DFT results

CrPd2Au (space group P4/mmm, No. 123), Pt substitutional on Au (Pt_Au), 1 in 8; AM05; D(E) averaged from about 0.4 eV below to about 0.4 eV above EF 1.040 states/eV per atom; spin polarization around the Fermi energy 66.60 %; total spin magnetic moment of the cell 25.68 μ_B; maximum site-projected spin moment 3.172 μ_B
YPtAs (space group P63/mmc, No. 194), neutral As-on-Pt antisite defect (As_Pt), 36-atom cell; rev-vdW-DF2; D(E) averaged from about 0.4 eV below to about 0.4 eV above EF 0.338 states/eV per atom
YTa7Se4 (space group Amm2), middle pair; r²SCAN; D(E) averaged from about 0.4 eV below to about 0.4 eV above EF 0.553 states/eV per atom
Fe3As (space group Pm-3n), Al substituting for As, 1 in 8; GGA-PBEsol; D(E) averaged from about 0.4 eV below to about 0.4 eV above EF 0.693 states/eV per atom; spin polarization around the Fermi energy -25.85 %; maximum site-projected spin moment 2.297 μ_B
Pt2CuZn (space group R-3m, No. 166); r²SCAN; D(E) averaged from about 0.4 eV below to about 0.4 eV above EF 0.451 states/eV per atom
YPd9In2 (space group P4/mmm); HISS; D(E) averaged from about 0.4 eV below to about 0.4 eV above EF 0.329 states/eV per atom
MnNiCu2 (space group I-4m2, No. 119); r²SCAN; D(E) averaged from about 0.4 eV below to about 0.4 eV above EF 0.389 states/eV per atom; spin polarization around the Fermi energy -13.62 %; maximum site-projected spin moment 3.814 μ_B
Ta5Au (space group Cmmm, No. 65); r²SCAN; D(E) averaged from about 0.4 eV below to about 0.4 eV above EF 0.869 states/eV per atom